natively oxidised molybdenum (modelled by amorphous MoO3 with 4.1 OH per square nanometre) against amorphous SiO2 with 4.1 OH per square nanometre, initial uptake of tricarbonyl(1,3-cyclohexadiene)ruthenium with no inhibitor, at 10 Pa precursor by transition-state theory on rev-vdW-DF2//r²SCAN+rVV10 (no better than guessing on published processes) (remark: this method missed its lab check on sticking probabilities; first steps on ideal surfaces, not a film's selectivity; one patch of a glass that a learned potential made; the limits are for a further step that takes 1 s or no time; the slab has a lower form; this approach missed its lab check on selectivity; uptake on SiO2 may be too low; uptake on oxidised Mo is rough) -> lower limit of log10 of the uptake rate on oxidised Mo over that on SiO2 (150 °C) -3.2, lower limit of log10 of the uptake rate on oxidised Mo over that on SiO2 (250 °C) -2.6, lower limit of log10 of the uptake rate on oxidised Mo over that on SiO2 (350 °C) -2.2, upper limit of log10 of the uptake rate on oxidised Mo over that on SiO2 (150 °C) 7.7, upper limit of log10 of the uptake rate on oxidised Mo over that on SiO2 (250 °C) 8.0, upper limit of log10 of the uptake rate on oxidised Mo over that on SiO2 (350 °C) 6.5